Simulation summary

At the MACE-MPA-0 (machine-learned potential) level, a (110)-oriented platinum disulfide surface [#205] (10.3 Å film) shows a surface energy of 0.0 J/m2. At the PET-OMat-S (machine-learned potential) level, PtPd2NiSi4 [Pm] shows an energy of formation of -0.5 eV/atom. At the PBE level, the (001) surface of galena (PbS) [Fm-3m] (8.8 Å film) shows a surface energy of 0.2 J/m2. According to MACE-MPA-0+D3(BJ) (machine-learned potential), a sheet of In3Ga3Se5Te [Cm] (2 layers) has a cleavage energy of 0.3 J/m2. At the LDA level, a freestanding sheet of CuSnO2 [#99] (2 layers) (remark: doubtful) shows a work function of 5.4 eV. According to r²SCAN, a (110)-oriented cubic boron phosphide surface (14.4 Å film) has an ionization energy of 5.7 eV. At the LDA level, Au_Pt in FeCoPtNi [#47] (under -1% of biaxial strain in the (001) plane ({001} on the underlying tetragonal axes), 12.5% Au) shows a density of states within about 0.4 eV of the Fermi level of 0.911 states/eV per atom, a spin polarisation near the Fermi level of -45.44 %, a net spin moment of the cell of 43.81 μB and a largest spin moment on one atom of 2.893 μB. At the PBE+D3(BJ) level, a freestanding sheet of Zr2TiSnN4Cl4 [#42] (3 layers) shows a cleavage energy of 0.3 J/m2.